orthorhombic GeSiO4 (Cmmm), Ag_Si defect, 1 of 4 replaced by PBE+D3 -> substitution energy 9.62 eV
rhombohedral perovskite BaTiO3, Sn_Ti defect, 1-in-7 doping, with -3% equibiaxial strain parallel to (0001) by DFT-PBEsol -> lattice constant a 5.488 Å, lattice constant c 7.052 Å, mean distance from the doped site to its 6 nearest neighbours 2.044 Å, change in volume per atom 0.655 %
hexagonal HfC (hafnium carbide) (P63/mmc), Sn_Hf defect, 1 of 16 replaced by MACE-MPA-0 (machine-learned potential) -> substitution energy 4.10 eV
ThSb (Fm-3m), (001) surface, 18.9 Å film by DFT-PBEsol -> work function 3.55 eV
(11-20) trigonal Cd2SeTe surface (P3m1), film thickness 9.1 Å by DFT-PBE -> electron affinity 4.11 eV
In3As2Sb (P3m1), neutral Sb vacancy, 24-atom cell by DFT (LDA) (remark: doubtful) -> net spin moment of the cell 0.030 μB, largest spin moment on one atom 0.002 μB
InGaAlP3 (P3m1), (11-20) surface, 5.9 Å film by MS2 (remark: doubtful: it includes the strain energy of another functional's geometry) -> surface energy 0.87 J/m2
rhombohedral Mg2TiGeO6 (R3), neutral Va_Mg defect (site 2 of 2), supercell of 40 atoms by BLYP -> net spin moment of the cell 2 μB, largest spin moment on one atom 0.338 μB
MgSnCTe, thin (11-20)-oriented layer, ca. 8 Å thick, in the ordered crystal's own setting by revPBE+D3(BJ) -> electron affinity 4.23 eV
orthorhombic As (Cmce), two-dimensional crystal, thickness of 2 layers by rev-vdW-DF2 -> ionization potential 4.44 eV
cubic YIn3N4 (yttrium indium nitride) (Pm-3m) by r2SCAN+rVV10 (remark: doubtful: the gap is so narrow that the bands may be crossed or inverted) -> theoretical band gap 0.09 eV
SnSi4C5 (P3m1), neutral C vacancy (site 2 of 5), 40-atom cell, from the pure elements by DFT-PBEsol -> formation energy 3.69 eV